Compound  Space group  Case  Method  Remark  ⁹¹Zr Fermi contact term A_iso [MHz]
monoclinic ZrO2  P21/c  Ca on Zr's site next to a vacancy of O, charge +1, spin 1/2, on the O site with 3 Zr at a mean 2.09 Å, about C1 symmetry, nucleus: Zr with 7 O at 2.05 to 2.25 Å, 2.25 Å from the atom with the most spin  DD-PBE0 on HSE06 geometries  this charge is never the stable one; the isotropic part is numerically unsure by about 3 MHz; the isotropic part lacks core polarization  9.66